According to r²SCAN+rVV10, CuIn$_{2}$SnO$_{6}$ (P-6m2) (5 GPa) (remark: doubtful: the average over energy may be far from the value at the Fermi level itself, and can even change the other way) has a DOS near E$_{F}$ (about ±0.2 eV) of 0.103 states/eV per atom and a spin polarisation in the vicinity of the Fermi level of -45.36 %.
According to PBE, ScBi$_{2}$TiO$_{6}$ (R3) has a DOS near E$_{F}$ (about ±0.2 eV) of 0.236 states/eV per atom.
According to rSCAN, ordered TiSi$_{0.75}$Ge$_{0.25}$ (P2/m) (+2% (100) biaxial strain) has a DOS near E$_{F}$ (about ±0.2 eV) of 0.499 states/eV per atom.
At the PBEsol level, ordered Sn$_{0.4}$Ge$_{0.2}$Si$_{0.4}$ (Imm2) (uniaxial [100] strain of +2.4%) shows a DOS near E$_{F}$ (about ±0.2 eV) of 0.078 states/eV per atom, an energy relative to the unstrained structure of 3.658 meV/atom and a uniaxial stress (+ tensile, − compressive) of 1.943 GPa.
At the PBEsol level, cobalt monoselenide (CoSe) (P6$_{3}$mc) (3 GPa) shows a DOS near E$_{F}$ (about ±0.2 eV) of 0.806 states/eV per atom, an average Fermi velocity of 3.526 10⁵ m/s and an enthalpy difference with respect to the P63/mmc structure of 201.8 meV/atom.
At the LDA level, Na$_{2}$MnSnTe$_{4}$ (Cm) (applied [010]–[100] shear of +1.8%) shows a DOS near E$_{F}$ (about ±0.2 eV) of 0.448 states/eV per atom, a spin polarisation in the vicinity of the Fermi level of 31.36 % and a maximum spin magnetic moment on a single atom of 4.135 μ_B.
At the r2SCAN level, Au$_{2}$AgIn (Amm2) shows a DOS near E$_{F}$ (about ±0.2 eV) of 0.299 states/eV per atom.
According to LDA, CdSnO$_{2}$ (P4/nmm) has a DOS near E$_{F}$ (about ±0.2 eV) of 0.190 states/eV per atom.
At the PBEsol level, SrYIr4C4 (F222) shows a DOS near E$_{F}$ (about ±0.2 eV) of 0.437 states/eV per atom.
At the rSCAN level, Cu3Au-type Ni$_{3}$In shows a DOS near E$_{F}$ (about ±0.2 eV) of 0.727 states/eV per atom, an average Fermi velocity of 2.968 10⁵ m/s, a spin polarisation in the vicinity of the Fermi level of -65.39 % and a maximum spin magnetic moment on a single atom of 0.327 μ_B.
At the PBEsol level, TaNb2N3 (Amm2) (+1.5% uniaxial strain along [010]) shows a DOS near E$_{F}$ (about ±0.2 eV) of 0.086 states/eV per atom, an energy relative to the unstrained structure of 3.744 meV/atom and a uniaxial stress (+ tensile, − compressive) of 7.521 GPa.
At the PBE level, TiZr2HfSi4 (Pmm2) shows a DOS near E$_{F}$ (about ±0.2 eV) of 0.452 states/eV per atom.
According to LDA, B2 W$_{0.5}$Mo$_{0.5}$ (Pm-3m) has a DOS near E$_{F}$ (about ±0.2 eV) of 0.530 states/eV per atom, a shear modulus (VRH average) of 143.6 GPa, a VRH Young's modulus of 373.7 GPa, a relative energy E$_{rel}$ (reference: Cmme structure) of -15.50 meV/atom, a ν$_{VRH}$ of 0.301 and a longitudinal wave speed c$_{L}$ in a polycrystal of 5.755 km s⁻¹.
According to PBEsol, HfZr3C4 (C2/m) (+1.5% biaxial strain in the (010) plane) (remark: doubtful: the k-mesh, or the interpolation on it, may be too coarse) has a DOS near E$_{F}$ (about ±0.2 eV) of 0.153 states/eV per atom.
At the PBEsol+D3(BJ) level, SrCd2Sb2 (P-3m1) shows a DOS near E$_{F}$ (about ±0.2 eV) of 0.024 states/eV per atom.
At the PBE level, NbTaC2 (P4/mmm) (on the lattice of VTaC2) shows a DOS near E$_{F}$ (about ±0.2 eV) of 0.305 states/eV per atom and an average Fermi velocity of 9.122 10⁵ m/s.
According to vdW-DF-C09, NbWS$_{4}$ (P-6m2) has a DOS near E$_{F}$ (about ±0.2 eV) of 0.430 states/eV per atom.
According to PBE, SmCuGa$_{3}$ (I-4m2) has a DOS near E$_{F}$ (about ±0.2 eV) of 1.797 states/eV per atom, a spin polarisation in the vicinity of the Fermi level of 80.87 % and a maximum spin magnetic moment on a single atom of 5.420 μ_B.
According to TPSS, MoSb$_{2}$ (Pnnm) (in the unit cell of CrSb$_{2}$) has a DOS near E$_{F}$ (about ±0.2 eV) of 0.781 states/eV per atom.
According to PBEsol, ordered NiSi$_{0.5}$Ge$_{0.5}$ (Pmc2$_{1}$) (uniaxial [010] strain of -2.25%) has a DOS near E$_{F}$ (about ±0.2 eV) of 0.281 states/eV per atom.
According to PBEsol, ordered Si$_{0.5}$Ge$_{0.5}$ (I-4m2) has a DOS near E$_{F}$ (about ±0.2 eV) of 0.361 states/eV per atom and an average Fermi velocity of 13.36 10⁵ m/s.
At the LDA level, α-SnO (P4/nmm) shows a DOS near E$_{F}$ (about ±0.2 eV) of 0.058 states/eV per atom.
According to WC, metallic silver (Ag) (Fm-3m) has a DOS near E$_{F}$ (about ±0.2 eV) of 0.263 states/eV per atom and an average Fermi velocity of 14.21 10⁵ m/s.
At the PBE+D3(BJ) level, AgGaSSe (P3m1) shows a DOS near E$_{F}$ (about ±0.2 eV) of 0.551 states/eV per atom.
At the AM05+SOC level, nickel disilicide (NiSi$_{2}$) (Fm-3m) shows a DOS near E$_{F}$ (about ±0.2 eV) of 0.301 states/eV per atom and an average Fermi velocity of 6.770 10⁵ m/s.
According to r2SCAN, alpha-elemental tin (1 GPa) has a DOS near E$_{F}$ (about ±0.2 eV) of 0.025 states/eV per atom.
At the r2SCAN level, MoReS$_{2}$Se$_{2}$ (P-6m2) (+1.6% (0001) biaxial strain) shows a DOS near E$_{F}$ (about ±0.2 eV) of 0.467 states/eV per atom.
According to SCAN, Re2S3Se (P3m1) has a DOS near E$_{F}$ (about ±0.2 eV) of 0.771 states/eV per atom and a maximum spin magnetic moment on a single atom of 0.000 μ_B.
At the r2SCAN level, NiRu2Zn (P4/mmm) shows a DOS near E$_{F}$ (about ±0.2 eV) of 1.227 states/eV per atom and an average Fermi velocity of 3.223 10⁵ m/s.
At the PBEsol level, ordered Nb$_{0.8}$Ta$_{0.2}$N (P-6m2) shows a DOS near E$_{F}$ (about ±0.2 eV) of 0.100 states/eV per atom.
According to LDA, MoRuSe$_{2}$Te$_{2}$ (P2/m) has a DOS near E$_{F}$ (about ±0.2 eV) of 0.465 states/eV per atom.
According to LDA, an ultrathin sheet of ordered NbSe$_{1.5}$Te$_{0.5}$ (under an in-plane biaxial strain of +1%) has a DOS near E$_{F}$ (about ±0.2 eV) of 0.853 states/eV per atom.